Calculated properties

La4Sn2O (space group I4/mmm) by DFT (r2SCAN) → formation energy from the elements -1.49 eV per atom
Sc₃O (space group P6₃22, No. 182) by DFT (PBEsol) → formation energy from the elements -1.52 eV per atom
ordered Hf₀.₅Zr₁₃.₅Te₁₃ (space group Amm2, No. 38) by DFT (r2SCAN) → formation energy from the elements -0.95 eV per atom
Rb3AgSi4 (space group Pmmn) by DFT (r2SCAN) → formation energy from the elements -0.11 eV per atom
Zr₂PbC MAX phase by DFT (r2SCAN) → formation energy from the elements -0.79 eV per atom
Na₂AsS₃ (space group C2/m, No. 12) by hybrid DFT (HSE06) → formation energy from the elements -0.78 eV per atom
La₅Ni₂Cu₅ (space group Cmcm, No. 63) by DFT (r2SCAN) → formation energy from the elements -0.20 eV per atom
Ag₂CdSiS₄ (space group Pmn2₁, No. 31) by HSEsol → formation energy from the elements -0.58 eV per atom
Sr₃TlN (space group C2/m, No. 12) by DFT (r2SCAN) → formation energy from the elements -0.62 eV per atom
Cu₃AsSe₂S₂ (space group C2, No. 5) by hybrid DFT (HSE06) → formation energy from the elements -0.27 eV per atom
Ca8Bi5Te (space group I-4) by r²SCAN+rVV10 → formation energy from the elements -1.18 eV per atom
Nd₂Ta₂O₇Cl₂ (space group C2/m, No. 12) by hybrid DFT (HSE06) → formation energy from the elements -3.11 eV per atom
PdCu3 (space group R-3m) by DFT (r2SCAN) → formation energy from the elements -0.03 eV per atom
Tm₁₀S₁₉ (space group P4₂/n, No. 86) by r²SCAN+rVV10 → formation energy from the elements -2.10 eV per atom
MgSc₂O₄ (space group Fd3̄m, No. 227) by r²SCAN+U+rVV10 → formation energy from the elements -3.64 eV per atom
Y₂Ru₂Rh₆Ge₁₂N (space group Cmm2, No. 35), no spin by DFT (r2SCAN) → formation energy from the elements -0.50 eV per atom
Tl₂MgSnS₄ (space group I4̄2m, No. 121) by DFT (r2SCAN) → formation energy from the elements -0.78 eV per atom
Hf2Ta3Ge4 (space group P21/c) by DFT (r2SCAN) → formation energy from the elements -0.59 eV per atom
2H-NbS₂ (space group P6₃/mmc, No. 194) by rev-vdW-DF2 → formation energy from the elements -1.13 eV per atom; vs observed: NbS2 (phase not stated): formation enthalpy = -356 kJ/mol (298.15 K)
Cd₂GeS₄ (space group I4̄2m, No. 121) by DFT (r2SCAN) → formation energy from the elements -0.64 eV per atom
Mg8Hg4CdZn3S16 (space group I-4m2) by r²SCANh → formation energy from the elements -1.14 eV per atom
AgAu₄ (space group I4/m, No. 87) by r²SCAN+rVV10 → formation energy from the elements -0.04 eV per atom
2H-CdI₂ (space group P3̄m1, No. 164) by r²SCAN+rVV10 → formation energy from the elements -0.71 eV per atom; vs observed: formation enthalpy = -48 kcal/mol (CdI2 type, 298 K)
Ti3Tc2Ga (space group P4/mmm) by DFT (r2SCAN) → formation energy from the elements -0.62 eV per atom
DyTaO₄ (space group P2/c, No. 13) by DFT (r2SCAN) → formation energy from the elements -3.58 eV per atom
ordered MgSe₀.₂S₀.₈ (space group R3̄m, No. 166) by r²SCAN+rVV10 → formation energy from the elements -1.65 eV per atom
Ti2V2C3 (space group C2/m) by DFT (PBEsol) → formation energy from the elements -0.78 eV per atom
LiLaBi₂ (space group P4/nmm, No. 129) by r²SCAN+rVV10 → formation energy from the elements -0.90 eV per atom
Ta₂NiS₄ (space group P3̄m1, No. 164) by r²SCAN+rVV10 → formation energy from the elements -1.05 eV per atom
VW₃ (space group Fm3̄m, No. 225) by DFT (r2SCAN) → formation energy from the elements -0.09 eV per atom
Zn₂GeSiAs₄ (space group I4̄, No. 82) by r²SCAN+rVV10 → formation energy from the elements -0.24 eV per atom
MgPt₂Ga₂ (space group P3̄m1, No. 164) by DFT (r2SCAN) → formation energy from the elements -0.75 eV per atom